Compound, Symmetry, Case, Functional, Remark, Heat of formation [eV/atom], experiment
Li4NCl, "P-6m2, No. 187", -, vdW-DF, doubtful: it includes the strain energy of another functional's geometry, -0.8, -
Al3SbP2As2, "Fmm2, No. 42", -, GGA-PBE, -, -0.3, -
HfTaV2Si4, Pmmm, -, GGA-PBEsol, -, -0.4, -
ordered InTe0.5Se0.25S0.25, "Fmm2, No. 42", -, GGA-PBE, -, -0.3, -
Cd3B2Pb3C2, "P-6m2, No. 187", -, SCAN, doubtful: it includes the strain energy of another functional's geometry, 1.2, -
CoPt2Ni9, "P4/mmm, No. 123", -, GGA-PBEsol, -, 0.0, -
ordered Hg0.8Cd0.2Se0.2Te0.8, "I-4, No. 82", -, GGA-PBE, -, -0.3, -
Re2HgGa, "P4/mmm, No. 123", -, optB88-vdW, doubtful: it includes the strain energy of another functional's geometry, 0.7, -
PbSrNb2O6, "I-42m, No. 121", -, MACE-MPA-0 (machine-learned potential), -, -2.5, -
NaReO4, I41/a, -, GGA-PBEsol, -, -1.8, formation enthalpy -1057.1 kJ/mol (298 K)
ordered SrZr0.5Ti0.5O3, "Amm2, No. 38", space group Cm before optimization, GGA-PBE, -, -3.2, -
Co4NiPtCu2, P2/m, -, GGA-PBEsol, -, 0.1, -
HfV4N5, "Immm, No. 71", -, MACE-MPA-0 (machine-learned potential), -, -1.2, -
Au4Ge3, "R-3m, No. 166", -, LDA, doubtful: it includes the strain energy of another functional's geometry, 0.1, -
K6FeO4, "P6_3mc, No. 186", -, PBE+U, -, -1.4, -
TaWTe4, "P-6m2, No. 187", -, PET-MAD-S 1.6 (machine-learned potential), doubtful: it includes the strain energy of another functional's geometry, -0.2, -